Calculated properties

r2SCAN ΔSCF gives an In atom (with a share of the trapped electrons; neighbours O at 2.16, 2.25, 2.30 and 2.39 Å; nearest metal In at 3.04 Å; 5.12 Å from the defect) at an O vacancy holding one H (charge -1; as H on metal; the missing O was bonded to 1 In, 1 Ga and 1 Zn; nearest metals Ga at 1.8 Å, Zn at 2.1 Å, In at 2.3 Å, Zn at 2.9 Å and Zn at 3.2 Å) in low-density amorphous InGaZnO₄ (5.24 g/cm³) (remark: not checked against measurements; a learned potential made the glass; it may ionize in a larger cell; metals trap two of the electrons, and in HSE06 such forms are almost never as stable as charge +1; without the cell's charged background, about 0.2 eV higher per unit of positive charge) an In 3d core-level binding energy shift relative to the In average in the defect-free film of -0.81 eV.
r2SCAN on r2SCAN+rVV10 geometries predicts that an unsupported (001) nanosheet comprising 6 cationic layers of orthorhombic Pca21-ZrO₂ (polar axis c, with 1 × (O replaced by NH) on each face per 27 Å² cell, faces named by its polarization as cut) (remark: not checked against measurements) has an E(parent bulk) − E(monoclinic P21/c bulk) of 50.0 meV per cation.
r2SCAN+rVV10 gives one N2 molecule in HfSiO₄ in the amorphous state (at one cell's bottleneck, in a ring of 4 Hf, 2 Si and 6 O atoms, centred 1.96 Å from the nearest atom of the undisturbed glass, closest contact N to O 2.51 Å, at the transition state) (remark: a learned potential made the glass) a sum of the net Bader charges of the molecule's atoms of -0.06 e, an intramolecular bond length of 1.114 Å, a Δr_max of the host atoms of 0.57 Å and a distortion energy of the glass matrix of 0.50 eV.
rev-vdW-DF2//r2SCAN+rVV10 gives the reaction Hf(MeCp)2Me(OMe) → Hf(MeCp)2Me* + OMe* (Hf(MeCp)2Me(OMe) = methoxo(methyl)bis(methylcyclopentadienyl)hafnium) on bare TiN(100) slab (1.16 nm² cell) (remark: r2SCAN+rVV10 missed its lab check on barriers) an ETS − EIS, with the adsorbed state as initial state (IS) of 0.98 eV and a ΔE‡ relative to the separated reactants of -0.07 eV.
DFT (r2SCAN) predicts that the 36 In atoms in amorphous oxide of In and Zn in the atomic ratio 1:1 (defect-free, quenched sample 3) (remark: not checked against measurements; a learned potential made the glass) has a width (standard deviation) of the distribution of initial-state 1s shifts over indium atoms of 0.31 eV, a lowest In 1s core-electron binding energy (CEBE) shift from the site average in the initial-state picture of -0.46 eV and a max. initial-state In 1s BE shift (vs. the mean of these In atoms) of 0.68 eV.
ωB97X-D3(BJ) gives gaseous Sn(CH2SiMe3)Cl3⁻ (doublet, anion of: trichloro(trimethylsilylmethyl)tin) a r(Sn-C) (center to ligand) of 2.149 Å, a shortest center-to-ligand Sn-Cl distance of 2.403 Å, a longest center-to-ligand Sn–Cl distance of 2.527 Å, a min ∠C-Sn-Cl of 94 °, a max. bond angle C-Sn-Cl of 107 ° and a smallest chlorine–tin–chlorine angle of 97 °.
DFT (PBEsol) gives the band of the O-H stretch of weakly hydrogen-bonded OH bonded to Si (2 modes per cell) at the reacting site after the step O-H* + Si(nPr)Cl3 → O-SiCl3* + C3H8 on low-cristobalite SiO₂(101) (single-silanol coverage: 4.9 nm⁻²) (1.6 nm² cell) (remark: such values missed their lab check in r2SCAN+rVV10; the product may have lower forms) an intensity-weighted average harmonic wavenumber of 3566 cm-1.
RPBE//r2SCAN+rVV10 predicts that the etch step CHF3(g) → CF2 (near the surface, with no covalent bond to it) + F (on 1 Ga) + H (on 1 N) (CHF3 breaking its C-F bond) on bare GaN(101̄0) slab (0.99 nm² cell) (remark: not checked against measurements) has a binding energy of the reactant to the surface (negative if bound) of 0.09 eV and a relative energy of the product (separated reactants = 0) of 0.28 eV.